Q: What does DFT (PBE) give for monoclinic PbSeS6 in C2, #5?
A: The volumetric mass density is 3.24 g/cm^3, the energy relative to the most stable decomposition products is 87 meV/atom and the atomization energy per atom is 3.04 eV/atom.

Task: estimate the DFT (PBE) result for O3-NaScO2 in R-3m, #166.
Answer: volumetric mass density 3.46 g/cm^3, energy relative to the most stable decomposition products -176 meV/atom and atomization energy per atom 5.70 eV/atom